Simulation summary

phonons at Γ and the response to a field (r2SCAN+rVV10) predicts that Sc3YS6 in P2_1/m has a static permittivity, as AMSET was given it of 18.2 and a polar phonon's effective energy of 45 meV.
phonons at Γ and the response to a field (r2SCAN+rVV10) predicts that SnZrSe4 in Imm2 (temperature: 600, bands: hse06, carriers: holes, doping: 19) has a static permittivity, as AMSET was given it of 18.9 and a polar phonon's effective energy of 19 meV.
phonons at Γ and the response to a field (r2SCAN+rVV10) gives 2H-indium monoselenide in P6_3/mmc a static permittivity, as AMSET was given it of 9.5 and a polar phonon's effective energy of 26 meV.
phonons at Γ and the response to a field (r2SCAN) gives γ-lithium metaborate a static permittivity, as AMSET was given it of 7.7 and a polar phonon's effective energy of 100 meV.
phonons at Γ and the response to a field (r2SCAN) predicts that Ba5OS4 in I4 has a static permittivity, as AMSET was given it of 28.2 and a polar phonon's effective energy of 28 meV.
phonons at Γ and the response to a field (r2SCAN) gives InMg2PN4 in Pmn2_1 a static permittivity, as AMSET was given it of 9.1 and a polar phonon's effective energy of 82 meV.
phonons at Γ and the response to a field (r2SCAN) gives iron disilicide (FeSi2) in Cmce a static permittivity, as AMSET was given it of 39.2 and a polar phonon's effective energy of 57 meV.
phonons at Γ and the response to a field (r2SCAN+rVV10) gives CdI2-type zirconium diselenide (temperature: 900, bands: hse06, carriers: electrons, doping: 19) a static permittivity, as AMSET was given it of 40.2 and a polar phonon's effective energy of 30 meV.